First-principles data

- Ru(0001) with a (2×2) overlayer of 0.25 ML O in hcp hollow sites, reaction Ru(dmbd)(CO)3 → Ru(dmbd)(CO)2* + CO* (Ru(dmbd)(CO)3 = tricarbonyl(2,3-dimethylbutadiene)ruthenium), 10 Pa gas pressure, 1.01 nm² cell: transition-state theory on r2SCAN+rVV10 (remark: this method missed its lab check on sticking probabilities; the product can fall back, so it assumes a further step that takes 1 s) log10 of the net rate per site in s⁻¹, ignoring competing reactions (150 °C) 1.6, log10 of the net rate per site in s⁻¹, ignoring competing reactions (250 °C) 1.4, log10 of the net rate per site in s⁻¹, ignoring competing reactions (350 °C) 1.3, log10 of the net rate per site in s⁻¹, ignoring competing reactions (450 °C) 1.3
- amorphous Al2O3 with 7.2 OH per nm², reaction C3H9OSi* + H2 → C3H10OSi + H* at a full inhibitor layer of (dimethylamino)trimethylsilane (bound by SiMe3(NMe2) + H* → SiC3H9* + C2H7N; 2.7 per nm²), 1.11 nm² cell, gas at 10 Pa: transition-state theory on ωB97M-V//r2SCAN+rVV10 (remark: r2SCAN+rVV10 missed its lab check on layers' densities and losses; one patch of a glass that a learned potential made; the slab has a lower form) log10 of the net rate per site in s⁻¹, ignoring competing reactions (150 °C) -22.3, log10 of the net rate per site in s⁻¹, ignoring competing reactions (250 °C) -17.5, log10 of the net rate per site in s⁻¹, ignoring competing reactions (350 °C) -14.3, log10 of the net rate per site in s⁻¹, ignoring competing reactions (450 °C) -12.0
- amorphous HfO2 with 6.7 OH/nm², reaction O-H* + BuCHCH2 → O-(BuCHCH2·H)* (BuCHCH2 = 1-hexene), 10 Pa gas pressure, 1.19 nm² cell: transition-state theory on rev-vdW-DF2//r2SCAN+rVV10 (remark: this method missed its lab check on sticking probabilities; includes a surface proton's move; one patch of a glass that a learned potential made; the product can fall back, so it assumes a further step that takes 1 s) log10 of the net rate per site in s⁻¹, ignoring competing reactions (150 °C) -12.3, log10 of the net rate per site in s⁻¹, ignoring competing reactions (250 °C) -10.9, log10 of the net rate per site in s⁻¹, ignoring competing reactions (350 °C) -11.4, log10 of the net rate per site in s⁻¹, ignoring competing reactions (450 °C) -12.0
- clean Cu(111), reaction AlHMe2 → AlHMe* + Me* (AlHMe2 = hydridodimethylaluminium), 10 Pa gas pressure, 0.88 nm² cell: transition-state theory on r2SCAN+rVV10 (remark: this method missed its lab check on sticking probabilities; the product can fall back, so it assumes a further step that takes 1 s; with estimated vibrations) log10 of the net rate per site in s⁻¹, ignoring competing reactions (150 °C) -2.0, log10 of the net rate per site in s⁻¹, ignoring competing reactions (250 °C) -1.6, log10 of the net rate per site in s⁻¹, ignoring competing reactions (350 °C) -1.3, log10 of the net rate per site in s⁻¹, ignoring competing reactions (450 °C) -1.7